r2SCAN+rVV10 gives PtPo (space group R-3m) a nearest neighbours (Pt–Po) of 2.70 Å. r2SCAN predicts that tetragonal Au2ZrSn (space group #139) has a calculated band gap of 0.00 eV. r2SCAN gives filled skutterudite LaCo4P12 a mean Bader charge (La) of 1.61 e, a mean Bader charge (Co) of 0.16 e and a mean Bader charge (P) of -0.19 e. r2SCAN+rVV10 predicts that triclinic C9H8O4 (space group #2) has an electron mass (at 2° from [110]) of 4.6 m_e and an electron mass (at 9° from [1−10]) of 9.3 m_e. r2SCAN predicts that monoclinic Ta6CoRu5 (space group #12) has an elastic constant (C46) of -2.4 GPa. r2SCAN+rVV10 predicts that CsK2HgCl5 (space group Immm) has an electrons per atom (filled shells, Cl 3p) of 5.7 and a band centre from the valence band top (filled shells, Cl 3p) of -1.56 eV. r2SCAN+U gives RbPuCl6 (space group P-31c) a mean Bader charge (Rb) of 0.91 e, a mean Bader charge (Pu) of 2.31 e and a mean Bader charge (Cl) of -0.54 e. r2SCAN+U+rVV10 gives tetragonal Rb2MnI2Br4 (space group #139) a states at Fermi level with spin-orbit coupling of 0.30 per eV per atom.